First-principles data

PBEsol with a finer k-mesh on r2SCAN+rVV10 geometries gives the Mo/o-HfO2/Mo stack in short circuit ((001)-oriented Pca2_1 film, (110)-oriented metal) (8 cation planes thick, bcc Mo strained to fit the film, abrupt single-domain model, polarization counted from cubic fluorite, with 1 O added for each outermost cation at its top interface, polarized toward the top interface) (remark: the same calculation in HSE06 missed its lab check) an electron barrier (interface that the polarization points away from) of 1.59 eV, an electron barrier (interface that the polarization points toward) of 1.63 eV, a hole barrier (interface that the polarization points away from) of 2.77 eV and a hole barrier (interface that the polarization points toward) of 2.74 eV.
LDA on r2SCAN+rVV10 geometries gives the Ru/o-HfO2/Ru stack in short circuit ((111)-oriented Pca2_1 film, (0001)-oriented metal) (6 cation planes thick, hcp Ru strained to fit the film, abrupt single-domain model, polarization counted from cubic fluorite, with 1/2 O removed and 1/2 N added for each outermost cation at its top interface, polarized away from the top interface) (remark: the same calculation in HSE06 missed its lab check) an electron barrier (interface that the polarization points away from) of 1.69 eV, an electron barrier (interface that the polarization points toward) of 1.95 eV, a hole barrier (interface that the polarization points away from) of 2.60 eV and a hole barrier (interface that the polarization points toward) of 2.34 eV.
RPBE on r2SCAN+rVV10 geometries gives a shorted capacitor of polar (Pca21) Hf0.5Zr0.5O2 (001) between Mo(110) electrodes (8 cation planes thick, ordered alloy, bcc Mo strained to fit the film, abrupt single-domain model, polarization counted from cubic fluorite, with Ti in place of all the outermost cations at its top interface, polarized toward the top interface) (remark: the same calculation in HSE06 missed its lab check) an electron barrier (interface that the polarization points toward) of 1.98 eV.
TASK on r2SCAN+rVV10 geometries predicts that a short-circuited TiN(111)/ZrO2(001)/TiN(111) capacitor with a polar Pca2_1 film and Ti-terminated electrodes (8 cation planes thick, rock-salt TiN strained to fit the film, abrupt single-domain model, polarization counted from cubic fluorite, with 1/2 O removed and 1/2 F added for each outermost cation at its top interface, polarized toward the top interface) (remark: the same calculation in HSE06 missed its lab check) has an electron barrier (interface that the polarization points away from) of 1.05 eV, an electron barrier (interface that the polarization points toward) of 0.81 eV, a hole barrier (interface that the polarization points away from) of 4.10 eV and a hole barrier (interface that the polarization points toward) of 4.34 eV.
PBEsol with a finer k-mesh on r2SCAN+rVV10 geometries predicts that a shorted capacitor of wurtzite Al0.67Sc0.33N (0001) on Pt(111) and under Nb-ended NbN(111) (8 cation planes thick, ordered alloy with zigzag chains of the rarer cation, fcc Pt and rock-salt NbN strained to fit the film, abrupt single-domain model, polarized toward the top interface) (remark: the same calculation in HSE06 missed its lab check; the top electrode is strained by up to 5.0%; a band edge is near the Fermi level in r2SCAN+rVV10, so carriers may spill into the film) has an electron barrier (interface that the polarization points away from) of 1.30 eV, an electron barrier (interface that the polarization points toward) of 0.06 eV, a hole barrier (interface that the polarization points away from) of 1.12 eV and a hole barrier (interface that the polarization points toward) of 2.36 eV.
PBEsol with a finer k-mesh on r2SCAN+rVV10 geometries predicts that a slab of Pca2_1 Hf0.5Zr0.5O2(111) in contact on both sides with the (111) surface of short-circuited iridium electrodes (6 cation planes thick, ordered alloy, fcc Ir strained to fit the film, abrupt single-domain model, polarization counted from cubic fluorite, with 1/2 F added for each outermost cation at its top interface, polarized toward the top interface) (remark: the same calculation in HSE06 missed its lab check) has an electron barrier (interface that the polarization points away from) of 1.90 eV, an electron barrier (interface that the polarization points toward) of 2.15 eV, a hole barrier (interface that the polarization points away from) of 2.17 eV and a hole barrier (interface that the polarization points toward) of 1.93 eV.
PBEsol with a finer k-mesh on r2SCAN+rVV10 geometries gives a shorted capacitor of tetragonal (P4mm) PbZr0.5Ti0.5O3 (001) between Ni(001) electrodes (17 cation planes thick, ending in PbO, ordered alloy, fcc Ni strained to fit the film, single domain) (remark: the same calculation in HSE06 missed its lab check; an interface reacted) an electron barrier (interface that the polarization points away from) of 1.08 eV, an electron barrier (interface that the polarization points toward) of 0.92 eV, a hole barrier (interface that the polarization points away from) of 1.31 eV and a hole barrier (interface that the polarization points toward) of 1.47 eV.
HSE06 band edges on the r2SCAN+rVV10 line-up gives a shorted capacitor of wurtzite Zn0.67Mg0.33O (0001) between Si-ended NiSi2(111) electrodes (8 cation planes thick, ordered alloy with zigzag chains of the rarer cation, fluorite-type NiSi2 strained to fit the film, abrupt single-domain model) (remark: this method missed its lab check; carriers spilled into the film in r2SCAN+rVV10, so barriers and fields reflect a pinned band edge, not the interface) an electron barrier (interface that the polarization points away from) of 0.09 eV, an electron barrier (interface that the polarization points toward) of 0.10 eV, a hole barrier (interface that the polarization points away from) of 3.37 eV and a hole barrier (interface that the polarization points toward) of 3.37 eV.
r2SCAN+rVV10 predicts that the Ru/o-Hf0.5Zr0.5O2/Ru stack in short circuit ((111)-oriented Pca2_1 film, (0001)-oriented metal) (6 cation planes thick, ordered alloy, hcp Ru strained to fit the film, abrupt single-domain model, polarization counted from cubic fluorite, with Zn in place of all the outermost cations and 1 O removed for each outermost cation at its top interface, polarized away from the top interface) (remark: the same calculation in HSE06 missed its lab check) has an electron barrier (interface that the polarization points away from) of 2.95 eV, an electron barrier (interface that the polarization points toward) of 1.98 eV, a hole barrier (interface that the polarization points away from) of 1.62 eV and a hole barrier (interface that the polarization points toward) of 2.60 eV.